- (001)-oriented Ba2CuP2O8 surface (C2/m, no. 12), d_slab = 19.8 Å: HSE06 hybrid DFT (remark: not the ground state) calculated band-gap energy 3.59 eV
- Zr8Ni (I4/mmm, no. 139): r2SCAN+rVV10 calculated band-gap energy 0.00 eV
- MgNbCo2 (Fm-3m, no. 225): DFT (PBEsol) calculated band-gap energy 0.00 eV
- Pd3PtSi4 (Pm, no. 6): AM05 calculated band-gap energy 0.00 eV
- (110)-oriented ordered LiBr0.5I0.5 surface (I-42d, no. 122), d_slab = 4.3 Å: HSEsol calculated band-gap energy 5.84 eV
- Ti2TaSi4Ge2 (C2): HSE03 calculated band-gap energy 0.00 eV
- AgZn4 (I4/mmm): DFT (PBEsol) calculated band-gap energy 0.00 eV
- Ti4Co2Al5 (P2/m, no. 10): HSEsol calculated band-gap energy 0.00 eV